Calculated properties

CrTa3Te4Se4, 2D sheet; r2SCAN meta-GGA (remark: not the ground state; doubtful: it includes the strain energy of another functional's geometry); energy of mixing from Ta3CrSe8 and Ta3CrTe8 as such sheets 5.017 meV/atom
HfS2 (space group P63/mmc), 2D sheet, 1-layer-thick film; rVV10; electron affinity 5.90 eV
Ti3WSe5Te2S (space group P3m1); optB88-vdW; calculated band gap 0.00 eV
ordered Ga0.8Al0.2As (space group Cm); DFT-LDA (remark: doubtful: it includes the strain energy of another functional's geometry); energy of formation -0.34 eV/atom
ordered MoAs1.5P0.5 (space group Cm); GGA-PBEsol; mean distance from P to its 6 nearest neighbours 2.528 Å; mean distance from As to its 6 nearest neighbours 2.652 Å
PtPdSi2 (space group Pmc21), (010) surface, 12.0 Å film; GGA-PBE; work function 4.65 eV
IrAsI (space group P3m1); PBE+D3(BJ); elastic constant C13 39.54 GPa; elastic constant C33 68.75 GPa; elastic constant C44 21.01 GPa; Poisson's ratio (Hill average) 0.305
β-Ge3N4, neutral N-site vacancy (V_N) (site 2 of 2), 28-atom host supercell, N-rich regime; GGA-PBE; defect formation energy 2.55 eV
ZrS3, sheet; HSE03; electron affinity 4.65 eV
Pb2PF (space group R-3m), (11-20)-oriented surface, 8.3 Å slab; GGA-PBE; electron affinity 3.60 eV
ZnWO4 (space group P2/c), (001) surface, 5.0 Å film; GGA-PBEsol (remark: doubtful: it includes the strain energy of another functional's geometry); surface energy 0.81 J/m2
TaNb3O10 (space group Pm); MACE-MPA-0 (machine-learned potential); volume 17.7 Å³/atom
Ga2InScO6 (space group R3); GGA-PBEsol; density 6.050 g/cm³; mean distance to the nearest neighbour 1.970 Å; lattice constant a 5.221 Å; lattice constant c 13.79 Å; mean distance from Ga to its 6 nearest neighbours 2.024 Å
SnSi2CGe2 (space group Imm2); DFT-LDA; lattice constant a 3.765 Å; lattice constant b 11.13 Å; lattice constant c 5.322 Å; density 4.946 g/cm³; mean distance to the nearest neighbour 2.100 Å; shortest distance between two atoms 1.874 Å
HfTiSi4 (space group C2/m); GGA-PBE; volume 15.4 Å³/atom
LaPdGa3 (space group I-4m2), neutral Ga vacancy (5-fold site), 25-atom cell; DFT-LDA; mean outward shift of the defect site's first shell of neighbours -0.437 Å; largest shift of a host atom 0.651 Å
Sn2GeTe3Se3, 2D sheet; GGA-PBE; mean distance to the nearest neighbour 2.742 Å; height between the outermost atoms 3.684 Å; lattice constant a 3.846 Å; lattice constant b 20.56 Å; mean distance from Se to its 3 nearest neighbours 2.708 Å; mean distance from Te to its 3 nearest neighbours 2.917 Å
Ag2Ba2CS (space group P-6m2), (11-20)-oriented surface, 4.3 Å slab; DFT-LDA; work function 2.82 eV
SnCu3 (space group P63/mmc); MS2; calculated band gap 0.00 eV; vs measured: SnCu3 (phase not stated): band gap 0 eV (a metal, no gap)
Al6Co (space group Immm), (110)-oriented surface, 11.3 Å slab; DFT-LDA; work function 4.18 eV
Sn3TaSe8 (space group P2/m), neutral Ta antisite on the Sn site (Ta_Sn) (site 1 of 2), supercell size: 24 atoms; vdW-DF2; density of states within about 0.4 eV of the Fermi level 0.333 states/eV per atom
alpha-MoTe2, neutral O at an interstitial site (O_i), 24-atom host supercell, Te-rich regime; rev-vdW-DF2; defect formation energy -1.03 eV
ordered W0.5Mo0.5O2 (space group Cm), 2D sheet, 5L; GGA-PBE; calculated band gap 0.84 eV
ScAl2Ga3As6 (space group P31m); PET-MAD-S 1.6 (machine-learned potential); bulk modulus 65 GPa